Computed values

Compound & experimental value & Method & Remark & Result \\
\hline
ZnMgS (43.75% Zn)/ZnCdSe (62.5% Zn), coherently strained to (110)-oriented Zn0.875Mg0.125Se & - & HSE06 + spin-orbit coupling & - & electron barrier from Zn0.4375Mg0.5625S into Zn0.625Cd0.375Se -0.576 eV; hole barrier from Zn0.4375Mg0.5625S into Zn0.625Cd0.375Se -1.16 eV; computed energy gap of Zn0.4375Mg0.5625S 3.57 eV; computed energy gap of Zn0.625Cd0.375Se 1.83 eV \\
GaP/Ge, coherently strained to (110)-oriented GaAs0.5P0.5 & the interface of Ge with GaP: conduction band offset = 0.77 eV (GaP's edge is the higher, (110) face, amorphous Ge on GaP(110), photoemission) & HSE06 + spin-orbit coupling & this method failed a lab check: barrier for electrons & electron barrier from GaP into Ge -0.412 eV \\
Ge/GeSn (9.375% Sn), coherently strained to (001)-oriented Si0.3125Ge0.6875 & - & HSE06 + spin-orbit coupling & - & electron barrier from Ge into Ge0.90625Sn0.09375 -0.0791 eV; hole barrier from Ge into Ge0.90625Sn0.09375 -0.201 eV; computed energy gap of Ge 0.699 eV; computed energy gap of Ge0.90625Sn0.09375 0.419 eV \\
AlAsSb (31.25% Sb)/GaAsSb (31.25% Sb), coherently strained to (001)-oriented AlAs0.6875Sb0.3125 & - & HSE06 + spin-orbit coupling & - & electron barrier from AlAs0.6875Sb0.3125 into GaAs0.6875Sb0.3125 -0.364 eV; hole barrier from AlAs0.6875Sb0.3125 into GaAs0.6875Sb0.3125 -0.473 eV; computed energy gap of AlAs0.6875Sb0.3125 1.60 eV; computed energy gap of GaAs0.6875Sb0.3125 0.762 eV \\
GaAs/In0.125Al0.6875Ga0.1875P, coherently strained to (110)-oriented GaAs & - & HSE06 + spin-orbit coupling & - & electron barrier from GaAs into In0.125Al0.6875Ga0.1875P 0.000609 eV; hole barrier from GaAs into In0.125Al0.6875Ga0.1875P 0.765 eV; computed energy gap of GaAs 1.30 eV; computed energy gap of In0.125Al0.6875Ga0.1875P 2.07 eV \\
GaAs/In0.4375Ga0.5625As0.25P0.75 on GaAs(110) & - & HSE06 + spin-orbit coupling & - & electron barrier from GaAs into In0.4375Ga0.5625As0.25P0.75 0.0719 eV; hole barrier from GaAs into In0.4375Ga0.5625As0.25P0.75 0.284 eV; computed energy gap of GaAs 1.30 eV; computed energy gap of In0.4375Ga0.5625As0.25P0.75 1.66 eV \\
ZnTe/Al0.75Ga0.25Sb on ZnTe(110) & - & HSE06 + spin-orbit coupling & this method failed a lab check: barrier for electrons & electron barrier from ZnTe into Al0.75Ga0.25Sb -0.119 eV \\
In0.1875Al0.125Ga0.6875As/In0.125Ga0.875As0.8125Sb0.1875, coherently strained to (001)-oriented GaAs & - & HSE06 + spin-orbit coupling & - & electron barrier from In0.1875Al0.125Ga0.6875As into In0.125Ga0.875As0.8125Sb0.1875 -0.0285 eV; hole barrier from In0.1875Al0.125Ga0.6875As into In0.125Ga0.875As0.8125Sb0.1875 -0.323 eV; computed energy gap of In0.1875Al0.125Ga0.6875As 1.23 eV; computed energy gap of In0.125Ga0.875As0.8125Sb0.1875 0.878 eV \\
InGaAs (75% In)/InAlAs (62.5% In), coherently strained to (001)-oriented InAs & - & HSE06 + spin-orbit coupling & - & electron barrier from In0.75Ga0.25As into In0.625Al0.375As 0.467 eV; hole barrier from In0.75Ga0.25As into In0.625Al0.375As 0.152 eV; computed energy gap of In0.75Ga0.25As 0.226 eV; computed energy gap of In0.625Al0.375As 0.845 eV \\
In0.375Ga0.625As/In0.1875Ga0.8125As on In0.1875Ga0.8125As(001) & - & HSE06 + spin-orbit coupling & - & electron barrier from In0.375Ga0.625As into In0.1875Ga0.8125As 0.123 eV; hole barrier from In0.375Ga0.625As into In0.1875Ga0.8125As 0.0759 eV; computed energy gap of In0.375Ga0.625As 0.781 eV; computed energy gap of In0.1875Ga0.8125As 0.981 eV \\
Zn0.625Mg0.375S0.9375Te0.0625/AlGaAs (87.5% Al), coherently strained to (110)-oriented Ge & - & HSE06 + spin-orbit coupling & this method failed a lab check: barrier for electrons & electron barrier from Zn0.625Mg0.375S0.9375Te0.0625 into Al0.875Ga0.125As 0.206 eV \\
SrZrO3/KTaO3, coherently strained to (001)-oriented LaScO3 & - & a dielectric-dependent hybrid + spin-orbit coupling & this method failed a lab check: barrier for electrons & electron barrier from SrZrO3 into KTaO3 -1.82 eV \\
Zn0.1875Cd0.8125Se/MgSe on Zn0.125Cd0.875Se(001) & - & HSE06 + spin-orbit coupling & - & electron barrier from Zn0.1875Cd0.8125Se into MgSe 1.20 eV; hole barrier from Zn0.1875Cd0.8125Se into MgSe 0.743 eV; computed energy gap of Zn0.1875Cd0.8125Se 1.48 eV; computed energy gap of MgSe 3.42 eV \\
AlAsP (18.75% P)/AlGaAs (31.25% Al), coherently strained to (110)-oriented GaAs & - & HSE06 + spin-orbit coupling & - & electron barrier from AlAs0.8125P0.1875 into Al0.3125Ga0.6875As 0.214 eV; hole barrier from AlAs0.8125P0.1875 into Al0.3125Ga0.6875As -0.482 eV; computed energy gap of AlAs0.8125P0.1875 1.99 eV; computed energy gap of Al0.3125Ga0.6875As 1.72 eV \\
GaAs0.1875P0.8125/AlAs on GaAs(001) & - & HSE06 + spin-orbit coupling & - & electron barrier from GaAs0.1875P0.8125 into AlAs -0.0187 eV; hole barrier from GaAs0.1875P0.8125 into AlAs 0.357 eV; computed energy gap of GaAs0.1875P0.8125 1.63 eV; computed energy gap of AlAs 1.97 eV \\
In0.9375Al0.0625As0.875Sb0.125/In0.6875Al0.3125As0.75Sb0.25, coherently strained to (001)-oriented GaSb & - & HSE06 + spin-orbit coupling & - & electron barrier from In0.9375Al0.0625As0.875Sb0.125 into In0.6875Al0.3125As0.75Sb0.25 0.361 eV; hole barrier from In0.9375Al0.0625As0.875Sb0.125 into In0.6875Al0.3125As0.75Sb0.25 -0.00617 eV; computed energy gap of In0.9375Al0.0625As0.875Sb0.125 0.250 eV; computed energy gap of In0.6875Al0.3125As0.75Sb0.25 0.605 eV \\
β-(Al0.375Ga0.625)2O3/β-Al0.25In0.25Ga1.5O3, coherently strained to (001)-oriented β-Ga2O3 & - & a dielectric-dependent hybrid + spin-orbit coupling & - & electron barrier from β-(Al0.375Ga0.625)2O3 into β-Al0.25In0.25Ga1.5O3 -0.641 eV; computed energy gap of β-(Al0.375Ga0.625)2O3 5.71 eV; computed energy gap of β-Al0.25In0.25Ga1.5O3 5.04 eV \\
InAlAs (50% In)/In0.6875Al0.3125As0.8125Sb0.1875, coherently strained to (001)-oriented AlP0.4375Sb0.5625 & - & HSE06 + spin-orbit coupling & - & electron barrier from In0.5Al0.5As into In0.6875Al0.3125As0.8125Sb0.1875 -0.244 eV; hole barrier from In0.5Al0.5As into In0.6875Al0.3125As0.8125Sb0.1875 -0.438 eV; computed energy gap of In0.5Al0.5As 1.45 eV; computed energy gap of In0.6875Al0.3125As0.8125Sb0.1875 0.770 eV \\
AlGaP (87.5% Al)/Al0.6875Ga0.3125As0.25P0.75, coherently strained to (001)-oriented AlP & - & HSE06 + spin-orbit coupling & - & electron barrier from Al0.875Ga0.125P into Al0.6875Ga0.3125As0.25P0.75 0.129 eV; hole barrier from Al0.875Ga0.125P into Al0.6875Ga0.3125As0.25P0.75 -0.341 eV; computed energy gap of Al0.875Ga0.125P 2.24 eV; computed energy gap of Al0.6875Ga0.3125As0.25P0.75 2.03 eV \\
InP/AlAs on In0.0625Ga0.9375As(001) & - & HSE06 + spin-orbit coupling & - & electron barrier from InP into AlAs 0.314 eV; hole barrier from InP into AlAs 0.235 eV; computed energy gap of InP 1.42 eV; computed energy gap of AlAs 1.97 eV \\
InGaAs (25% In)/InGaAs (43.75% In), coherently strained to (001)-oriented GaAs & - & HSE06 + spin-orbit coupling & - & electron barrier from In0.25Ga0.75As into In0.4375Ga0.5625As -0.116 eV; hole barrier from In0.25Ga0.75As into In0.4375Ga0.5625As -0.0488 eV; computed energy gap of In0.25Ga0.75As 0.950 eV; computed energy gap of In0.4375Ga0.5625As 0.784 eV \\
AlAs0.875P0.125/Ge0.9375Sn0.0625 on Ge(110) & - & HSE06 + spin-orbit coupling & this method failed a lab check: barrier for electrons & electron barrier from AlAs0.875P0.125 into Ge0.9375Sn0.0625 -0.0494 eV \\
SiGe (3.125% Ge)/SiGe (25% Ge), coherently strained to (110)-oriented Si & - & HSE06 + spin-orbit coupling & - & electron barrier from Si0.96875Ge0.03125 into Si0.75Ge0.25 0.0533 eV; hole barrier from Si0.96875Ge0.03125 into Si0.75Ge0.25 -0.241 eV; computed energy gap of Si0.96875Ge0.03125 1.09 eV; computed energy gap of Si0.75Ge0.25 0.907 eV \\
In0.5Al0.5As/GaAs0.25Sb0.75 on InP(110) & - & HSE06 + spin-orbit coupling & - & electron barrier from In0.5Al0.5As into GaAs0.25Sb0.75 0.176 eV; hole barrier from In0.5Al0.5As into GaAs0.25Sb0.75 -0.926 eV; computed energy gap of In0.5Al0.5As 1.42 eV; computed energy gap of GaAs0.25Sb0.75 0.669 eV \\
SiGe (93.75% Ge)/SiGe (78.125% Ge), coherently strained to (001)-oriented Si0.21875Ge0.78125 & - & HSE06 + spin-orbit coupling & - & electron barrier from Si0.0625Ge0.9375 into Si0.21875Ge0.78125 -0.00706 eV; hole barrier from Si0.0625Ge0.9375 into Si0.21875Ge0.78125 0.162 eV; computed energy gap of Si0.0625Ge0.9375 0.778 eV; computed energy gap of Si0.21875Ge0.78125 0.933 eV \\
SiGe (87.5% Ge)/Ge, coherently strained to (001)-oriented Si & - & HSE06 + spin-orbit coupling & - & electron barrier from Si0.125Ge0.875 into Ge 0.0638 eV; hole barrier from Si0.125Ge0.875 into Ge -0.143 eV; computed energy gap of Si0.125Ge0.875 0.534 eV; computed energy gap of Ge 0.455 eV \\
β-Al0.5In0.25Ga1.25O3/β-Al0.5Ga1.5O3 on β-Al0.5Ga1.5O3(001) & - & a dielectric-dependent hybrid + spin-orbit coupling & - & electron barrier from β-Al0.5In0.25Ga1.25O3 into β-Al0.5Ga1.5O3 0.239 eV; computed energy gap of β-Al0.5In0.25Ga1.25O3 5.24 eV; computed energy gap of β-Al0.5Ga1.5O3 5.55 eV \\